Simulation summary

When the V(Si)-O(C) complex in 3C-SiC (lowest-energy configuration for each charge state) is calculated with DD-r²SCAN (remark: the spin is unsure; not checked against measurements), the lowest principal value of the elastic dipole (positive if it expands the crystal) (charge 0) is -5.4 eV, the middle principal value of the elastic dipole (positive if it expands the crystal) (charge 0) is -5.4 eV and the highest principal value of the elastic dipole (positive if it expands the crystal) (charge 0) is 5.4 eV.
When the reaction Ni(iPr-amd)2* → Ni(iPr-amd)* + iPr-amd* on Ni/Si-terminated NiSi(111) precovered with 2.6 Si per nm² (1.54 nm² cell, iPr-amd: N,N'-diisopropylacetamidinate) is calculated with RPBE//rev-vdW-DF2 (remark: the surface itself rearranges; the layer rearranges into a higher form than its reference, and a lower one may exist; the path may rise further; only an estimate, as no saddle converged), the activation barrier from the adsorbed reactant is 1.59 eV.
When the reactant complex of the gas-phase reaction Hf(CH3)2Cp2 + Si(OH)(OSiH3)3 → Hf(CH3)2Cp(OH) + Si(OSiH3)3(cyclo[CHCHCHCHCH]) (singlet; second reactant: a molecular model of a lone silanol; surface modeled: silica) is calculated with ωB97X-D3(BJ), the Hf-C distance (bond that the reaction breaks) is 2.49 Å, the Hf-C Mayer bond order (bond that the reaction breaks) is 1.74, the Si-O distance (bond that the reaction breaks) is 1.62 Å, the Si-O Mayer bond order (bond that the reaction breaks) is 1.34, the Hf-O distance (bond that the reaction forms) is 4.06 Å and the Hf-O Mayer bond order (bond that the reaction forms) is 0.00.
When Fe on Ti's site in rhombohedral BaTiO3 [R3m] is calculated with r²SCAN with HSE06 band edges (remark: not converged with the cell's size; less sure for a partly filled d or f shell; a charge may not be stable; the host's gap is unsure; this method missed its lab check), the transition level above valence band (+3/+2) is 0.58 eV and the transition level below conduction band (+3/+2) is 3.38 eV.
We ran DFT (r2SCAN) on Nb [Im-3m] (under (112)[11-1] shear, all other stress components relaxed) and found that its volume change (at 1.4% shear strain) is 0.0 % and its volume change (at 3.5% shear strain) is 0.0 %.
When an Os(Hf) center in monoclinic HfO2 [P21/c] (charge 0, spin 1, about C1 symmetry, nucleus: Os with 6 O at 1.94 to 2.17 Å, part of the defect and with the most spin) is calculated with r²SCAN on HSE06 geometries (remark: transition-metal guests' couplings missed their lab check; the orbital term is left out, and may be large; the isotropic part lacks core polarization; in a test radical the isotropic part was over 25% off the all-electron value), the axial ¹⁸⁹Os hyperfine coupling b (A∥ = a + 2b) is -35.7 MHz.
When Hf on Al's site next to a vacancy of O in α-Al2O3 [R-3c] (charge -2, spin 1/2, about C1 symmetry, nucleus: O with 4 Al at 1.88 to 1.93 Å, 3.38 Å from the atom with the most spin) is calculated with PBEsol on HSE06 geometries, the isotropic ¹⁷O hyperfine coupling a is -32.0 MHz, the axial ¹⁷O hyperfine coupling b (A∥ = a + 2b) is -2.96 MHz and the net spin on the atom (in its Voronoi cell) is 0.029 electrons.
We ran r²SCAN+rVV10 on a freestanding ZrO2 membrane with (210) faces and 8 cation layers, derived from the antipolar orthorhombic Pbca polymorph (6 adsorbed H2O per face per 74 Å² surface unit cell, indices based on a 10.1 × 5.3 × 5.1 Å unit cell) (remark: not checked against measurements; sensitive to the arrangement of H) and found that its magnitude of the difference between its faces' vacuum levels is 0.00 eV and its change in ionisation energy from the bare film (from the bulk band edge, mean of both faces) is 0.16 eV.
We ran r²SCAN on HSE06 geometries on a Pt(Ga) center in wurtzite GaN (charge +2, spin 1/2, about Cs symmetry, nucleus: Ga with 4 N at 1.93 to 2.02 Å, 3.27 Å from the atom with the most spin, mean of 2 alike) and found that its quadrupole coupling eQVzz/h of ⁶⁹Ga is 23.0 MHz and its net spin on the atom (in its Voronoi cell) is 0.005 electrons.
When an O atom (bonded to 3 Ga; 3.99 Å from the defect) at an O vacancy (charge +2; the missing O was bonded to 3 Ga; nearest metals Ga at 2.4 Å, Ga at 2.5 Å, Ga at 2.7 Å, Ga at 3.1 Å and Ga at 3.7 Å) in Ga2O3 in the amorphous state is calculated with DFT (r2SCAN) (remark: such values missed their lab check; a learned potential made the glass; includes a lasting rearrangement of the glass), the quadrupole coupling C_Q of ¹⁷O is 5.05 MHz and the field-gradient asymmetry η is 0.43.
When the reaction N-Ti(NH2)(NMe2)2* + NH3 → N-Ti(NH2)2(NMe2)* + HNMe2 (co-reactant's ligand exchange; following N-H* + Ti(NMe2)4 → N-Ti(NMe2)3* + HNMe2 and then N-Ti(NMe2)3* + NH3 → N-Ti(NH2)(NMe2)2* + HNMe2; the grafted Ti is bonded to one NH of the surface) on NH2/NH-terminated β-Si3N4(0001) (6.0 and 6.0 nm⁻², respectively) (slab area 1.50 nm² per cell) is calculated with transition-state theory on HSE06-D3(BJ)//r²SCAN+rVV10 (remark: r2SCAN+rVV10 missed its lab check on barriers), the log10 of the rate of crossing the barrier in s⁻¹ (from the gas at 1 Torr, per free site, 100 °C) is -6.2, the log10 of the rate of crossing the barrier in s⁻¹ (from the gas at 1 Torr, per free site, 200 °C) is -4.3, the log10 of the rate of crossing the barrier in s⁻¹ (from the gas at 1 Torr, per free site, 300 °C) is -3.1, the log10 of the rate of crossing the barrier in s⁻¹ (from the gas at 1 Torr, per free site, 400 °C) is -2.2, the log10 of the rate constant of crossing the barrier in s⁻¹ (from the adsorbed state, 100 °C) is -0.2 and the log10 of the rate constant of crossing the barrier in s⁻¹ (from the adsorbed state, 200 °C) is 2.4.
We ran r²SCAN+rVV10 on the reaction S(g) → S(surface) on initially bare Au(100), after adsorbing 11.9 S per nm² (1.34 nm² cell) (remark: this method missed its lab check; a rebuilt layer, which a real surface needn't reach) and found that its mean reaction energy (from zero up to this coverage) is -3.37 eV.